## loss of one H atom from adsorbed CH3CH2CH2 to the surface, forming CH3CHCH2* and H*, on Al-terminated Al3Ti(110)
rev-vdW-DF2 results
remark: this method missed its lab check
activation energy (E_a) relative to the adsorbed reactant state: 1.10 eV

## surface reaction SiOC(CH3)(CHC(CH3)(O))(ads) → acac(ads) + Si(ads) on Cu(111), acac: acetylacetonate
r²SCAN+rVV10//rev-vdW-DF2 results
remark: the same calculation in rev-vdW-DF2 missed its lab check
activation energy (E_a) relative to the adsorbed reactant state: 0.71 eV

## reaction CH3C(CH2)C(CH3)CH2O* → dmbd* + O* on Ru(10-15), dmbd: 2,3-dimethylbutadiene
RPBE//rev-vdW-DF2 results
activation energy (E_a) relative to the adsorbed reactant state: 0.88 eV

## the reaction Zn(C2H5)F* → ZnF* + C2H5* on Rh(111)
RPBE//rev-vdW-DF2 results
remark: the saddle is mainly another motion than the bond's breaking
activation energy (E_a) relative to the adsorbed reactant state: 0.34 eV
apparent activation energy relative to the gas-phase reactant: 0.02 eV